## CsRb5Au2C8N8 (space group P1)
DFT-HSE06 results
remark: doubtful: the cell and its end members may not have kept one structure
energy relative to the composition-weighted average of Cs₃AuC₄N₄ and Rb₃AuC₄N₄ in their R3c forms: 1.156 meV atom⁻¹

## Cs₂RbAuC₄N₄ (space group #9)
AM05 results
remark: doubtful: it includes the strain energy of another functional's geometry
energy relative to the composition-weighted average of Cs₃AuC₄N₄ and Rb₃AuC₄N₄ in their R3c forms: 0.762 meV atom⁻¹